Calculations on CaMg2Cu2 [C2/m] with DFT (PBEsol) yield a formation energy from the elements of -0.08 eV atom⁻¹.

With DFT-LDA, we obtain for monoclinic LiH3O2 [C2/m] (remark: doubtful: it includes the strain energy of another functional's geometry) a formation energy from the elements of -1.54 eV atom⁻¹. When it is measured, the formation enthalpy is -788.01 kJ/mol (298.15 K).

Calculations on hexagonal Sr2NiCu [P63/mmc] with HSE06 hybrid DFT (remark: doubtful: it includes the strain energy of another functional's geometry) yield a formation energy from the elements of -0.04 eV atom⁻¹.

Calculations on orthorhombic Y2S3 [Pnma] with DFT-LDA (remark: doubtful: it includes the strain energy of another functional's geometry) yield a formation energy from the elements of -2.28 eV atom⁻¹. In the lab, Y2S3 (P21/m) shows a formation enthalpy of -1180 kJ/mol (298 K).

Calculations on WPtNi [I4mm] with vdW-DF-cx (remark: doubtful: it includes the strain energy of another functional's geometry) yield a formation energy from the elements of -0.16 eV atom⁻¹.

Calculations on BaSr2Mn2Si4O14 [C2] with DFT (PBEsol) yield a formation energy from the elements of -2.78 eV atom⁻¹.

With BEEF-vdW, we obtain for Y6AuAg5 [P2/m] (remark: doubtful: it includes the strain energy of another functional's geometry) a formation energy from the elements of -0.40 eV atom⁻¹.

Calculations on monoclinic La8SbPTe6 [C2/m] with PET-MAD-S 1.6 (machine-learned potential) yield a formation energy from the elements of -1.83 eV atom⁻¹.

With DFT (PBEsol), we obtain for rhombohedral CsRb2Au3As2 [R-3m] a formation energy from the elements of -0.47 eV atom⁻¹.

Calculations on monoclinic ordered Mg0.5Cd0.5Te [Cm] with MACE-MPA-0+D3(BJ) (machine-learned potential) yield a formation energy from the elements of -0.58 eV atom⁻¹.

With rSCAN, we obtain for hexagonal Hf3Zr3CoAlIn [P-6] (remark: doubtful: it includes the strain energy of another functional's geometry) a formation energy from the elements of -0.29 eV atom⁻¹.

Calculations on monoclinic IrRhPt4Al8 [P2/m] with optB88-vdW (remark: doubtful: it includes the strain energy of another functional's geometry) yield a formation energy from the elements of -1.02 eV atom⁻¹.

With SCAN+rVV10, we obtain for rhombohedral Mn3Ge2 [R-3m] (remark: doubtful: it includes the strain energy of another functional's geometry) a formation energy from the elements of -0.10 eV atom⁻¹.

Calculations on Y2ZnIn [P4/mmm] with HSE06 hybrid DFT (remark: doubtful: it includes the strain energy of another functional's geometry) yield a formation energy from the elements of -0.52 eV atom⁻¹.

With HSE06 hybrid DFT, we obtain for orthorhombic TiTa [Cmmm] (remark: doubtful: it includes the strain energy of another functional's geometry) a formation energy from the elements of 0.12 eV atom⁻¹.

With rev-vdW-DF2, we obtain for orthorhombic LaPdZn [Pnma] (remark: doubtful: it includes the strain energy of another functional's geometry) a formation energy from the elements of -0.70 eV atom⁻¹.

Calculations on monoclinic ordered ZnGa2Se0.5S3.5 [Pm] with r²SCAN+D3(BJ) (remark: doubtful: it includes the strain energy of another functional's geometry) yield a formation energy from the elements of -0.77 eV atom⁻¹.

Calculations on MgCu2SnSe4 [P-42m] with HSE06 hybrid DFT yield a formation energy from the elements of -0.65 eV atom⁻¹.

Calculations on orthorhombic BaSn2O3 [Imma] with LAK (remark: doubtful: it includes the strain energy of another functional's geometry) yield a formation energy from the elements of -2.03 eV atom⁻¹.

Calculations on orthorhombic Sc2LiAgHf2Se8 [Imm2] with HSE06 hybrid DFT yield a formation energy from the elements of -1.55 eV atom⁻¹.

With HSE06 hybrid DFT, we obtain for PbHfO3 [Ima2] a formation energy from the elements of -2.61 eV atom⁻¹.

With r²SCAN+D3(BJ), we obtain for tetragonal Ti5IrGa2 [I4/mmm] a formation energy from the elements of -0.57 eV atom⁻¹.

Calculations on orthorhombic LuCuO3 [Pnma] with DFT (PBEsol) yield a formation energy from the elements of -2.06 eV atom⁻¹.

Calculations on cubic HfAgCuIn [F-43m] with MS1 (remark: doubtful: it includes the strain energy of another functional's geometry) yield a formation energy from the elements of -0.16 eV atom⁻¹.